r2SCAN ΔSCF on r2SCAN+rVV10 geometries predicts that a surface Al atom (bonded to 4 O and F; 6.3 Å below the adsorbate-free surface's top heavy atom) beside reacted AlMe3 (split into C2H6Al (on F) and CH3 (on Al)) on am-Al2O3 with a surface F concentration of 7.2 at./nm² (surface coverage 0.90 nm⁻²) (remark: its lab check passed, but had no case like this; one small patch, and a learned potential made the glass; the surface is metastable, as it has a lower form; other products may be lower) has a core-level Al 2p3/2 binding-energy shift (relative to the substrate's own line) of -0.43 eV, an initial-state part of the Al 2p3/2 shift (relative to the substrate's own line) of -0.40 eV and a final-state (screening) part of the Al 2p3/2 shift (relative to the substrate's own line) of -0.03 eV.